First-principles data

With r2SCAN+rVV10, we obtain for the reaction Se-Se + HF → Se-F + H-Se of one molecule with one Se-Se bond in As2Se3 with an amorphous structure (at one 2.35 Å bond picked for a low transition state, for a low product and as typical, with the attacked Se bonded to 1 Se and 1 As, and the leaving Se to 1 Se and 1 As at an angle of 101° to the bond, with the molecule beside it, before it reacts) (remark: a learned potential made the glass) an attacked selenium to leaving selenium distance of 2.39 angstrom, a distance between the attacked Se and the F of the molecule of 3.99 angstrom, a distance of the transferred hydrogen atom from the molecule's fluorine atom of 0.95 angstrom and a Se···H distance (leaving atom to transferred atom) of 2.23 angstrom.